{"compound": "ZnBeO₂", "space_group": "I-42d, No. 122", "system": "Auᵢ", "method": "a hydrogen-like model (on r2SCAN's band mass)", "remark": "a hydrogen-like estimate", "defect's donor level, below the conduction-band bottom [eV]": 0.07}